## ordered MoAs0.5P1.5 (space group Cm)
PET-MAD-S 1.6 (machine-learned potential) results
mixing energy relative to MoP2 and MoAs2 in the C2/m structure: 28.20 meV per atom